## BaAl4As2O12 (I4/m), temp. 300 K
r2SCAN results
frequency ω at which the normalized cumulative κ_L reaches 50%: 79 cm-1
frequency ω at which the normalized cumulative κ_L reaches 90%: 276 cm-1

## niobium trisulphide-I
r2SCAN+rVV10 results
remark: without LO-TO splitting
highest-frequency Γ mode without LO–TO splitting: 580 cm-1

## Ba2Hf7O16 (R-3), temp. 600 K
r2SCAN results
lattice thermal conductivity along the a axis: 2.3 W/m·K
lattice thermal conductivity κ_l in the b direction: 2.3 W/m·K
κ_ph ∥ c: 3.2 W/m·K

## MgFe3Cr8O16 (P-4m2), temp. 300 K
r2SCAN+U results
median phonon MFP for thermal transport: 160 nm
median heat-carrier speed: 3.9 km/s
median τ of heat-carrying phonons: 40 ps